Crystal & Case & Functional & Remark & Result \\
\hline
one N atom replacing one Si atom 1.9 Å under the Si-terminated (10$\bar{1}$2) face of NbSi$_{2}$ & N moves off-site on relaxation & rev-vdW-DF2 & - & height of N above the clean surface's top atoms -0.64 Å; displacement of N from the lattice site 1.29 Å; distance from N to the nearest Si 1.88 Å; distance from N to the nearest Nb 2.16 Å; Bader charge of N -1.82 e; largest displacement of a host atom 0.14 Å \\
a single Cu adatom on W(110) with Zr in a quarter of its top layer & - & transition-state theory on r2SCAN+rVV10 & not checked against measurements; the added element's arrangement is assumed & rate per path of hopping in the easiest direction (25 °C) 0.12 s⁻¹; rate per path of hopping in the easiest direction (100 °C) 61 s⁻¹; rate per path of hopping in the easiest direction (250 °C) 74000 s⁻¹; rate per path of hopping in the easiest direction (400 °C) 3.8e+06 s⁻¹ \\
vapor-phase elimination of atomic F from CH$_{2}$FCHF to give C$_{2}$H$_{3}$F & parent molecule: 1,2-difluoroethyl radical & ωB97M-V//ωB97X-D3(BJ) & not checked against measurements & bond dissociation energy at 0 K 1.98 eV \\
H-covered Si(001)-2×1 & reaction H* + H* → H2(g) (recombinative desorption) at facing atoms of two dimer rows (Ge-H and Ge-H), 2.36 nm² slab cell & rev-vdW-DF2//r2SCAN+rVV10 & not checked against measurements; the path was followed in a higher electronic state & reaction energy (to the adsorbed products, before desorption) 1.57 eV; desorption energy of the gaseous product 0.07 eV \\
α-Al$_{2}$O$_{3}$ & nearest-neighbor Cl$_{O}$–H$_{i}$ pair, charge +1, spin 1/2, about C1 symmetry, nucleus: O with 4 Al at 1.87 to 1.99 Å and 1 H at 2.00 Å, 2.0 Å from the atom with the most spin & DD-PBE0 on HSE06 geometries & this charge is never the stable one & isotropic ¹⁷O hyperfine coupling a -40.6 MHz; axial ¹⁷O hyperfine coupling b (A∥ = a + 2b) -10.5 MHz; quadrupole coupling eQVzz/h of ¹⁷O 2.23 MHz; net spin on the atom (in its Voronoi cell) 0.056 electrons \\
electron-impact ion-pair formation from gas-phase Ni(CO)$_{3}$(PH$_{3}$) producing Ni(CO)$_{2}$(PH$_{3}$)⁻ and CO⁺ & - & B2GP-PLYP-D3(BJ)//ωB97X-D3(BJ) & not checked against measurements; spin-contaminated & thermochemical threshold energy at 0 K 15.43 eV \\
H_i in a-In-Ga-Zn-O (In:Ga:Zn = 3:2:1) & +1 charge state, OH with O bonded to Ga (1.99 Å) and In×2 (2.25/2.28 Å), d(H···O) = 1.63 Å to the next O & DFT-r2SCAN & a learned potential made the glass; this method's wavenumbers just missed their lab check & harmonic O-H stretch wavenumber 2904 cm-1; O-H bond length 1.008 Å; Bader charge of H 0.63 e \\
interstitial H near the interface of SiO2 on Si(110) & 5.2 Å into the amorphous SiO2 from interface 2, bonded to 1 O at charge +1, bonded to 1 Si at charge -1 & TASK & one site in one model; one charge is only metastable; a lower state of another sort isn't counted; the same calculation in HSE06 missed its lab check & transition level above valence band of Si (+1/0) 1.27 eV \\
the reaction AlH3(N(CH3)3)* → AlH2(N(CH3)3)* + H* on Al-terminated Al3Ta(110) & - & r2SCAN+rVV10//rev-vdW-DF2 & this method puts whole depositions too far uphill & reaction energy (each species adsorbed separately) 0.35 eV \\
elementary step Mo(CH2CHCH2)(CO)2* + * → Mo(CO)2* + CH2CHCH2* on Mo(110) & - & harmonic transition-state theory on rev-vdW-DF2 & this method missed its lab check on barriers; the barrier may be too low, as DFT didn't follow the whole path & log10 of the forward rate constant in s⁻¹ (200 °C) 6.1; log10 of the forward rate constant in s⁻¹ (300 °C) 7.3; log10 of the forward rate constant in s⁻¹ (400 °C) 8.1; log10 of the backward rate constant in s⁻¹ (300 °C, per site at unit coverages) 5.6 \\
low-density a-InGaZnO$_{4}$ (ρ = 4.75 g/cm³) & Ga atom (bonded to 4 O at 1.84 to 1.90 Å), melt-quench model no. 5, without defects & LAK on r2SCAN geometries & such values missed their lab check; a learned potential made the glass & quadrupole coupling C_Q of ⁷¹Ga 22.5 MHz \\
hexagonal ZnO (P63mc) with Ti substituting for 2.78% of the Zn atoms (1.2×10²¹ cm⁻³) & non-SOC calculation, ordered array of neutral impurities, host at its undoped r2SCAN lattice constants & HSE06 on r2SCAN geometries & not checked against measurements & mean energy of the lowest majority-spin Ti d level in the conduction band (above the valence band edge) 4.34 eV; bottom of the lowest majority-spin Ti d level in the conduction band (above the valence band edge) 4.32 eV; top of the lowest majority-spin Ti d level in the conduction band (above the valence band edge) 4.36 eV; filling of the lowest majority-spin Ti d level in the conduction band 0.0 %; share on Ti of the lowest majority-spin Ti d level in the conduction band 83 % \\